DFT results

## Ti2Sn3O10 in Cmm2, no. 35, Sc-for-Ti substitution
the study of a defect (r²SCAN, against HSE06's band edges, with one trapped carrier's self-interaction removed) results
E_form (mid-gap Fermi level, growth conditions favoring the defect): 0.43 eV

## MgHgO2 in R-3m
r²SCAN, without spin-orbit coupling, over all directions results
average electron effective mass: 0.48 m0

## Lu2Zn17 in R-3m
r2SCAN meta-GGA results
magnetic moment per atom: 0.00 μB/atom

## Sr7PbCu8O16 in I4/mmm, no. 139
r²SCAN+U results
mass per unit volume: 6.19 g/cm³

## YCuTe2 in P3m1, no. 156
the study of doping limits (r²SCAN+rVV10, against HSE06's band edges) results
p-type doping limit above the VBM: -0.19 eV
n-type dopability limit below the conduction-band minimum (CBM): 0.933 eV

## Nd5Se4 in R-3m, no. 166
r2SCAN meta-GGA results
K0: 66 GPa

## In3AsS2 in Immm, no. 71
r²SCANh results
formation energy: -0.49 eV atom⁻¹

## NbVP in Pnma, (210) surface
r2SCAN meta-GGA results
remark: on (210), with the saddle 0.15 eV below the gas
energy barrier for dissociating gaseous H2O on the surface (r²SCAN): 0.00 eV